compound	system	functional	shortest bond from adsorbate O to surface Ta [Å]	largest change in O-H bond length on adsorption [Å]
OH adsorbed on a bare TaC(100) slab	not dissociated, surface concentration 0.78E14 cm-2	r2SCAN+rVV10	1.93	-0.014